* Pt2PbGa2 (No. 194), lattice fixed to that of Pt2PbSi2: HSE06 calculated bandgap 0.0 eV